When fluorine on the oxygen site (1-fold site) in tetragonal vanadium molybdenum oxide VMoO5 (space group P4/n, No. 85) (5% F-doped) is calculated with AK13, the total spin moment per cell is 5 Bohr magnetons and the maximum spin magnetic moment on a single atom is 1.859 Bohr magnetons.
We ran r²SCAN on bismuth on the arsenic site in trigonal calcium manganese arsenide CaMn2As2 (space group P-3m1, No. 164) (site fraction 1/12) and found that its total spin moment per cell is 0.002 Bohr magnetons and its maximum spin magnetic moment on a single atom is 4.261 Bohr magnetons.
We ran HSE06 on cobalt on the silicon site (site 3 of 7) in orthorhombic Ge5 Si7 (space group Pmm2, No. 25) (site fraction 1/28) and found that its total spin moment per cell is 1 Bohr magnetons and its maximum spin magnetic moment on a single atom is 2.012 Bohr magnetons.
We ran r²SCAN on Sb substituting for Ca in CaB4O7 (space group Pmn21) (1 in 4) and found that its total spin moment per cell is 1 Bohr magnetons and its maximum spin magnetic moment on a single atom is 0.268 Bohr magnetons.
When a neutral H interstitial in KCdSbCl6 (space group P312) (27-atom cell) is calculated with MS2, the total spin moment per cell is 1 Bohr magnetons and the maximum spin magnetic moment on a single atom is 0.377 Bohr magnetons.
We ran vdW-DF-cx on lead on the aluminum site in rhombohedral LaAlO3 (7.14% Pb-doped) and found that its total spin moment per cell is 1 Bohr magnetons and its maximum spin magnetic moment on a single atom is 0.275 Bohr magnetons.
We ran r2SCAN+D3(BJ) on Ru substituting for Ge in rutile GeO2 (space group P42/mnm) (1 in 8) and found that its total spin moment per cell is 2 Bohr magnetons and its maximum spin magnetic moment on a single atom is 1.241 Bohr magnetons.
When strontium on the cesium site in cubic cesium sodium indium hydride Cs2NaInH6 (space group Fm-3m, No. 225) (site fraction 1/8) is calculated with PBEsol (remark: doubtful), the total spin moment per cell is 0.229 Bohr magnetons and the maximum spin magnetic moment on a single atom is 0.006 Bohr magnetons.
We ran AK13 on rhenium on the silver site in monoclinic Ag1 C1 N1 O1 (space group P21/m, No. 11) (site fraction 1/8) and found that its total spin moment per cell is 4 Bohr magnetons and its maximum spin magnetic moment on a single atom is 3.441 Bohr magnetons.
When bismuth on the silicon site in beta-cristobalite SiO2 (space group I-42d, No. 122) (12.5% Bi-doped) is calculated with WC, the total spin moment per cell is 1 Bohr magnetons and the maximum spin magnetic moment on a single atom is 0.143 Bohr magnetons.
When a neutral vacant aluminum site (5-fold site) in monoclinic yttrium aluminum oxide Y4Al4O11 (space group Pm, No. 6) (38-atom simulation cell) is calculated with LMBJ, the total spin moment per cell is 1 Bohr magnetons and the maximum spin magnetic moment on a single atom is 0.098 Bohr magnetons.
We ran r2SCAN+D4 on a neutral Cd vacancy (site 2 of 4) in Cd7ZnS8 (space group Imm2) (32-atom cell) (remark: doubtful: the moment doesn't fit the electron count, so bands are partly filled on this k-mesh) and found that its total spin moment per cell is 1.675 Bohr magnetons and its maximum spin magnetic moment on a single atom is 0.170 Bohr magnetons.
When a neutral cesium interstitial in trigonal cesium magnesium chromium hydride Cs2MgCrH6 (space group P-3m1, No. 164) (30-atom simulation cell) is calculated with r²SCAN, the total spin moment per cell is 5 Bohr magnetons and the maximum spin magnetic moment on a single atom is 1.815 Bohr magnetons.
When Ru substituting for Si in SiN2 (space group Pa-3) (25% Ru) is calculated with r2SCAN+SOC (remark: doubtful: the moment doesn't fit the electron count, so bands are partly filled on this k-mesh), the total spin moment per cell is 1.859 Bohr magnetons, the maximum spin magnetic moment on a single atom is 1.393 Bohr magnetons and the maximum absolute local orbital moment is 0.083 Bohr magnetons.
When Mo substituting for V (5-fold site) in Ba2V2O7 (space group P-1) (1 in 8) is calculated with r²SCAN (remark: doubtful: the cell isn't fully relaxed), the total spin moment per cell is 1 Bohr magnetons and the maximum spin magnetic moment on a single atom is 0.371 Bohr magnetons.
We ran rVV10 on iodine on the tellurium site in tetragonal O1 Te1 Zr1 (space group P4/nmm, No. 129) (site fraction 1/8) (remark: doubtful) and found that its total spin moment per cell is 0.105 Bohr magnetons and its maximum spin magnetic moment on a single atom is 0.016 Bohr magnetons.
When a neutral Li interstitial in Rb2H2SeO2Cl4 (space group Cmc21) (44-atom cell) is calculated with LDA, the total spin moment per cell is 1 Bohr magnetons and the maximum spin magnetic moment on a single atom is 0.494 Bohr magnetons.
When Fe substituting for Pt in 1T-PtS2 (space group P-3m1) (1 in 9) is calculated with r2SCAN+rVV10 (remark: doubtful: the moment doesn't fit the electron count, so bands are partly filled on this k-mesh), the total spin moment per cell is 1.482 Bohr magnetons and the maximum spin magnetic moment on a single atom is 1.398 Bohr magnetons.
When magnesium on the germanium site (6-fold site) in monoclinic CaGe2O5 (site fraction 1/8) is calculated with BEEF-vdW, the total spin moment per cell is 2 Bohr magnetons and the maximum spin magnetic moment on a single atom is 0.587 Bohr magnetons.
When nitrogen on the oxygen site (next to 1 Ni and 3 Sc) in rhombohedral calcium scandium nickel oxide CaSc4NiO8 (space group R3m, No. 160) (site fraction 1/16) is calculated with r2SCAN+rVV10 (remark: doubtful: the run may have ended in a false, metastable or unconverged electronic or spin state), the total spin moment per cell is 5 Bohr magnetons and the maximum spin magnetic moment on a single atom is 1.801 Bohr magnetons.
When Mn substituting for Cu in delafossite CuGaO2 (space group R-3m) (25% Mn) is calculated with LDA+U (remark: doubtful: the moment doesn't fit the electron count, so bands are partly filled on this k-mesh), the total spin moment per cell is 4.143 Bohr magnetons and the maximum spin magnetic moment on a single atom is 4.083 Bohr magnetons.
We ran PBEsol on nitrogen on the oxygen site in orthorhombic Cl5 Cs2 Ir1 O1 (space group Cmcm, No. 63) (site fraction 1/4) (remark: doubtful: the moment doesn't fit the electron count, so bands are partly filled on this k-mesh) and found that its total spin moment per cell is 6.873 Bohr magnetons and its maximum spin magnetic moment on a single atom is 0.776 Bohr magnetons.
We ran HSE06 on a neutral vacant yttrium site (6-fold site) in orthorhombic S1 Se2 Y2 (space group Cmcm, No. 63) (30-atom simulation cell) (remark: doubtful) and found that its total spin moment per cell is 1 Bohr magnetons and its maximum spin magnetic moment on a single atom is 0.149 Bohr magnetons.
When bromine on the sulfur site (site 2 of 4) in wurtz-kesterite Cu2ZnSiS4 (site fraction 1/16) is calculated with r2SCAN+D3(BJ)-ATM, the total spin moment per cell is 1 Bohr magnetons and the maximum spin magnetic moment on a single atom is 0.275 Bohr magnetons.